Computed values

Compound & Symmetry & Case & Method & Remark & Result \\
\hline
Sr₃O₂(SO₄) & Cmc2₁ & hydrogen in an interstitial position & derived from HSE06, and from the study of a defect (r2SCAN, against HSE06's band edges) & - & ΔEf(H⁺) for EF at the donor level of hydrogen 1.12 eV \\
Pb₃SnO₆ & R3 & - & r2SCAN & - & enthalpy of formation -1.3 eV per atom \\
MgPt & P4/mmm & - & r2SCAN & - & D_calc 11.79 g cm⁻³; decomposition energy (negative if stable) -99 meV per atom; cohesive energy (E_coh) 4.61 eV per atom; DOS at the Fermi level 0.20 per eV per atom \\
MgBeTe2 & I-42d & (102) surface & r2SCAN+rVV10 & - & surface energy per unit area 0.5 J m-2 \\
GeTeSe & I2₁2₁2₁ & - & r2SCAN+rVV10 & - & mean atomic volume 31 Å^3/atom \\
BeAl₂SnAs₄ & I4̄ & - & r2SCAN+rVV10 & - & mean atomic volume 22 Å^3/atom \\
Ti₂SiO₅ (001) & I4₁/amd & on: cation & r2SCAN+U & - & energy of adsorption of H₂O at a metal or metalloid ion site -1.10 eV; energy of adsorption of NH₃ at a metal or metalloid ion site -1.16 eV; H₂O adsorption energy minus NH₃ adsorption energy on a metal/metalloid cation 0.06 eV \\
cubic Zr2C & Fd-3m & no spin & r2SCAN & - & bulk modulus K 133 GPa \\
MgMnSc4Se8 & F-43m & - & r2SCAN & the magnetic order is undecided & maximum on-site magnetic moment 4.32 μB; saturation magnetisation μ_0M_s 0.17 T; FM stabilisation energy against the most favourable competing order -5 meV per magnetic atom \\
Ga₁₆Sn₇GeO₄₀ (010) & Pmm2 & - & r2SCAN & - & surface energy per unit area 1.1 J m-2 \\
GeV2O6 & P42/mnm & - & r2SCAN+U & - & enthalpy of formation -2.3 eV per atom \\
IrAsSe & P213 & - & r2SCAN & - & net magnetization 0.0 μ_B/atom \\